ThSe2Cl2 in C2/m, sheet, 2 layers by rVV10 -> computed electronic band gap 1.20 eV
Sc2GaAlN4 in C2/m, (010) surface, 4.6 Å film by LDA -> computed electronic band gap 0.67 eV
ZnWO₄ (010) surface in P2₁/c, 7.0 Å film by HISS (remark: doubtful: the cells may differ in a second way, such as a distortion that only some of them made, so their differences needn't come from the stated change) -> computed electronic band gap 4.28 eV
ordered In₀.₅Al₀.₅Se (001) surface in C2/c, 9.8 Å film by PBEsol -> computed electronic band gap 0.98 eV